DFT results

compound & space group & experimental value & method & remark & E_f [eV/atom] \\
\hline
ordered In0.5Ga0.5As0.5Sb0.5 & Pmm2 & - & LDA & - & -0.16 \\
tungsten aluminum sulfide (W4AlS8) & F-43m & - & PBEsol & - & -0.80 \\
Al4SeS3 & Pm & - & PET-OMat-S (machine-learned potential) & - & -0.78 \\
cesium tungsten sulfide (CsW2S6) & Fd-3m & - & AM05 & doubtful: it includes the strain energy of another functional's geometry & -0.37 \\
hafnium platinum selenide (HfPt2Se6) & C2/m & - & PBE & doubtful: it includes the strain energy of another functional's geometry & -0.65 \\
Sr2Co2O5 & P4/mmm & - & rVV10 & doubtful: it includes the strain energy of another functional's geometry & -2.05 \\
HfZrN2 & P-6m2 & - & PBE & - & -1.72 \\
La3ScC & Pm-3m & - & PBEsol & - & 0.11 \\
ordered Sn0.5Ge0.5O2 & Pnc2 & - & LAK & doubtful: it includes the strain energy of another functional's geometry & -1.89 \\
intermetallic CoCuAl2 & P4/mmm & - & PBEsol & - & -0.43 \\
mercury indium gallium telluride (HgInGaTe4) & Aem2 & - & PET-OMat-S (machine-learned potential) & - & -0.29 \\
intermetallic Ru2PtNiAl4 & R-3m & - & PBEsol & - & -0.76 \\
praseodymium manganese iron germanide (PrMn4Fe2Ge6) & Cmm2 & - & PBE & - & -0.25 \\
tantalum molybdenum rhenium sulfide (TaMo2ReS8) & P3m1 & - & LDA & doubtful: it includes the strain energy of another functional's geometry & -1.05 \\
TeSnO4 & Cmmm & - & SevenNet-0 (machine-learned potential) & - & -1.27 \\
BAlN2 & C2 & - & r2SCAN & doubtful: it includes the strain energy of another functional's geometry & -1.21 \\
ordered AlSb0.5As0.5 & P-4m2 & - & PBEsol & - & -0.24 \\
Ruddlesden-Popper MnSr2O4 & - & - & PBEsol & not the ground state & -2.57 \\
Hf4AuAgAl6 & C2/m & - & PBE & doubtful: it includes the strain energy of another functional's geometry & -0.44 \\
rutile-type zirconia & P4_2/mnm & ZrO2 (α, monoclinic, P21/c): formation enthalpy -263.04 kcal/mol (single crystal, 298.15 K) & PBE & - & -3.38 \\
Pd7Eu3BC & P6_3/mmc & - & PBE+U & - & -0.42 \\
tin bismuth telluride (Sn2Bi2Te5) & R3m & - & rev-vdW-DF2 & - & -0.24 \\
ordered Pt2Si0.5Ge0.5 & P-6m2 & - & optB86b-vdW & doubtful: it includes the strain energy of another functional's geometry & -0.30 \\
sodium lanthanum zirconium oxide (NaLaZr2O6) & Fm-3m & - & SevenNet-0 (machine-learned potential) & - & -3.02 \\